Computed values

| formula | space group | system | method | remark | result |
|---|---|---|---|---|---|
| dissociation of adsorbed Ti(NH3)Br2 into adsorbed Ti(NH2)Br2 and H on the N/Ti-terminated TiN(100) surface | - | - | optB88-vdW//rev-vdW-DF2 | this method puts whole depositions too far uphill | energy change of the surface reaction, each species adsorbed on its own -0.47 eV |
| HCOOH adsorbed on amorphous SiO2 with 4.1 OH per nm² | - | coverage 0.69 per nm², intact | r2SCAN+rVV10 | one small patch, and a learned potential made the glass; the surface is metastable, as it has a lower form | E_def(surface) 0.13 eV; deformation energy of the adsorbate 0.05 eV; ΔE_int of the deformed adsorbate and slab -1.10 eV; E_ads,nl (nonlocal dispersion part of the adsorption energy) -0.19 eV; adsorption-induced change in zero-point energy 0.05 eV; highest harmonic wavenumber of the adsorbate 3273 cm^-1 |
| clean tungsten (110) surface | - | reaction MoOCl4 → MoOCl3* + Cl*, 1.13 nm² supercell | rev-vdW-DF2//r2SCAN+rVV10 | not checked against measurements | ΔEr for forming the adsorbed products from the non-interacting reactants, with the surface annealed -6.63 eV |
| Si(111), with one H on each top Si atom | - | etch step (*Si)SiHCl2 + H(g) → *Si• + SiH2Cl2(g) (H• breaking the last Si-Si back bond), 1.15 nm² cell | HSE06-D3(BJ)//r2SCAN+rVV10 | not checked against measurements | overall reaction energy, separated reactants to separated products -0.67 eV; E(adsorbed products) − E(separated reactants) -1.10 eV; E_des of the gaseous product 0.43 eV |
| monoclinic hafnium oxide | P2_1/c | hafnium vacancies, charge state -4, free-carrier scattering neglected, defect concentration 1×10²⁰ cm⁻³, lattice parameters a < b < c | r2SCAN + T-matrix and Boltzmann transport | this method missed its lab check on dopants that give free carriers; the defect's scattering is probably a little low; the change in the bonds probably reaches beyond the atoms calculated; the host's anharmonic force constants fit less well than usual; a lower structure may have been missed; this charge state may not be the stable one | κph (∥ a, 300 K) 8.30 W/m·K; phonon thermal conductivity in the b direction at room temperature 9.30 W/m·K; κph (⊥ ab, T = 300 K) 7.32 W/m·K |
| OH/H-terminated Si0.5Ge0.5(100) (OH on Si and H on Ge in each dimer, alternating sides of the row) | - | etch step (*Ge)(*GeH)(*Si)Si(OH) + HCl(g) → (*Ge)(*GeH)(*Si)SiCl + H2O(g) (HCl replacing OH), attack on the 1.66 Å bond of Si, initial distances to O, Si, Ge and Ge of 1.66, 2.36, 2.40 and 2.47 Å respectively, 1.22 nm² slab cell | HSE06-D3(BJ)//r2SCAN+rVV10 | not checked against measurements; one random arrangement of the alloy | E_ads = E(surface + reactant) − E(surface) − E(reactant) -0.48 eV; overall reaction energy (isolated reactants to isolated products) -0.32 eV; final-state energy relative to the separated reactants (products still adsorbed) -0.70 eV; desorption energy of the gas-phase product 0.38 eV |
| Cu2O(111) at zero adsorbate coverage | - | reaction Cu(acnac)* + H* (on O) → Cu vacancy holding 1 H + Cu(acnac)(g) (acnac = 4-iminopent-2-en-2-olate) at a top Cu atom (originally bonded to 1 O), 1.24 nm² surface cell | HSE06-D3(BJ)//r2SCAN+rVV10 | not checked against measurements; its electronic state is in doubt | E_des of the etch product 3.21 eV |
| H2 on Ru(0001) at an initial Cp coverage of 2.5 nm⁻² | - | surface cell area 1.59 nm² | RPBE//rev-vdW-DF2 | the same calculation in rev-vdW-DF2 missed its lab check on clean surfaces; an adsorbed state may be short-lived | binding energy to the surface (negative if bound) -0.19 eV |
| single N-for-O substitution in amorphous-phase InGaZnO4 | - | O site, original bond lengths 1.86 Å (Ga), 1.97 Å (Zn), 2.21 Å (In) | r2SCAN meta-GGA | a learned potential made the glass; not checked against measurements, and a related check on crystals missed; a single hole may be bound too weakly; one site in one model | effective two-electron correlation energy (U_eff) -0.31 eV |
| SiClOH(ads) → SiOH(ads) + Cl(ads) on hexagonal MoSi2(10-11) (Si termination) | - | - | r2SCAN+rVV10//rev-vdW-DF2 | not checked against measurements | energy change of the surface reaction, each species adsorbed on its own -0.38 eV |
| neutral Mn atom interacting with a neutral Cd atom in vacuum | - | ΔE = E_pair − ΣE_atom, lowest electronic state identified | scalar-relativistic ωB97M-V | not checked against measurements | interaction energy at a separation of 1.3 Å 44.33 eV; interaction energy at a separation of 1.4 Å 30.61 eV; interaction energy at a separation of 1.5 Å 21.15 eV; interaction energy at a separation of 1.6 Å 14.59 eV; interaction energy at a separation of 1.8 Å 7.221 eV; interaction energy at a separation of 2 Å 3.690 eV |
| sinoite (disilicon dinitride oxide) | - | F_{O}–v_{N} pair, charge-state-specific ground-state geometry | DD-r2SCAN | the supercell may bias an open shell's anisotropy; not checked against measurements | dΔE_f/dε for (001) in-plane biaxial strain (positive in tension), q = -1, εF = 0 at the VBM -4 meV/%; formation energy strain slope, uniaxial tension ∥ [100], q = -1, EF − E_VBM = 0 42 meV/% |
| wurtzite gallium nitride | - | Zn_{Ga}–H_{i} pair, charge state 0, C_3v symmetry | PBEsol at r2SCAN's lattice | - | H–N bond length at the defect 1.027 Å |
| amorphous Si3N4 with 4.3 NH2 and 4.3 NH per nm² | - | reaction N-H* + MoO2Cl2 → N-MoO2Cl* + HCl at a full inhibitor layer of acetic acid (bound by AcOH + NH2* → C2H3O2* + NH3; 4.3 per nm²), 1.16 nm² cell, gas at 10 Pa | transition-state theory on r2SCAN+rVV10 | not checked against measurements; its edge-sharing tetrahedra may be unusually reactive; one patch of a glass that a learned potential made; the slab has a lower form; with estimated vibrations | decadic logarithm of the rate constant for release of the gaseous product from the surface in s⁻¹ at 400 °C 12.3; lg of the reactive collision probability at the surface at 400 °C -7.5 |
| the product complex of the gas-phase ligand exchange SiHCl3 + Al(N(CH3)2)3 → SiCl3N(CH3)2 + AlH(N(CH3)2)2 | - | singlet | ωB97X-D3(BJ) | - | ΔS with respect to the free reactants at 298 K and 1 bar -189.6 J/(mol K); Hirshfeld charge of the first reactant fragment 0.01 e |
| adsorbed CF2 on Cu(111) | - | - | r2SCAN+rVV10//rev-vdW-DF2 | the same calculation in rev-vdW-DF2 missed its lab check | ΔE_form with HF, CH4 and H2 gases as the energy reference 3.23 eV |
| an isolated pair of neutral Fe and Bi atoms | - | lowest electronic state found, spin-unrestricted | scalar-relativistic ωB97M-V | unlike r2SCAN's | net number of unpaired spins at a separation of 2.4 Å 1 |
| gas-phase reaction Si(CH3)3(NHSi(CH3)3) + Si(OH)(OSiH3)3 → Si(OH)(CH3)3 + Si(CH3)3(NHSi(OSiH3)3) | - | second reactant: a molecular model of a lone silanol; surface modeled: silica | transition-state theory with Eckart tunneling on PW6B95-D3(BJ)//ωB97X-D3(BJ) | not checked against measurements | common logarithm of the high-pressure limiting rate coefficient in cm³ molecule⁻¹ s⁻¹ at 100 °C -31.9; common logarithm of the high-pressure limiting rate coefficient in cm³ molecule⁻¹ s⁻¹ at 200 °C -29.3; common logarithm of the high-pressure limiting rate coefficient in cm³ molecule⁻¹ s⁻¹ at 300 °C -27.5; common logarithm of the high-pressure limiting rate coefficient in cm³ molecule⁻¹ s⁻¹ at 400 °C -26.3 |
| initially bare Ir(111), after adsorbing 15.7 N per nm² | - | reaction N(g) → N(surface), 0.76 nm² cell | RPBE//r2SCAN+rVV10 | r2SCAN+rVV10 missed its lab check; a rebuilt layer, which a real surface needn't reach | coverage-averaged reaction energy, 0 → this coverage -3.91 eV |
| C_Si defect 3.1 Å beneath the Ni-terminated (100) surface of δ-Ni2Si | - | shortest axis b, longest axis c | r2SCAN+rVV10 on rescaled rev-vdW-DF2 geometries | the same calculation in rev-vdW-DF2 missed its lab check on pure metals; the clean slab may be magnetic | reaction energy for C substitution on the Si site, consuming CH4(g) and producing 2 H2(g) and Si(s) 4.57 eV |
| rhombohedral YOF | R-3m | Si on F's site | DD-RSH-CAM | this charge state isn't settled | Si–O nearest-neighbour bond length for charge -1 1.88 Å; off-centre displacement of the Si atom at charge -1 1.71 Å; Si–Y nearest-neighbour bond length for charge -2 2.51 Å; off-centre displacement of the Si atom at charge -2 0.29 Å; Si–Y nearest-neighbour bond length for charge -3 2.54 Å; off-centre displacement of the Si atom at charge -3 1.53 Å |
| splitting of CH3NH* into CH3* and NH* on the Al3Ti(110) surface with aluminum as the outermost layer | - | - | RPBE//rev-vdW-DF2 | - | forward activation barrier from the adsorbed reactant 1.87 eV |
| the gas-phase ligand exchange IrCl(CO)3 + Zn(C2H5)2 → Ir(C2H5)(CO)3 + Zn(C2H5)Cl | - | - | transition-state theory with Eckart tunneling on ωB97M-V//ωB97X-D3(BJ) | not checked against measurements; overstated, as the saddle lies below the reactants | log10 of the fraction of collisions leading to reaction at 100 °C (high-pressure limit) -5.1; log10 of the fraction of collisions leading to reaction at 200 °C (high-pressure limit) -5.4; log10 of the fraction of collisions leading to reaction at 300 °C (high-pressure limit) -5.7; log10 of the fraction of collisions leading to reaction at 400 °C (high-pressure limit) -5.8 |
| SiO2/4H-SiC (polar faces, model 3) | - | C atom (bonded to 1 F at 1.43 Å and 3 Si at 1.89 Å; bonded to the added F; 0.8 Å into the 4H-SiC from the interface at the C face (000-1) of 4H-SiC) at a C dangling bond (backed by three Si) with added F (charge 0; at the interface at the C face (000-1) of 4H-SiC) in a stack | r2SCAN ΔSCF on HSE06 geometries | atoms' shifts narrowly missed their lab check; one small model of the interface | ΔEB(C 1s) relative to the mean EB inside the 4H-SiC without the defect 2.07 eV |